compound; space group; case; functional; result
V3WRu2; -; (010) thin film, about 13 Å thick ({110} on the underlying cubic axes); HSE06; work function 4.9 eV
rhombohedral La3SeO3; R-3; -; evGW0@r²SCAN; calculated bandgap energy 1.3 eV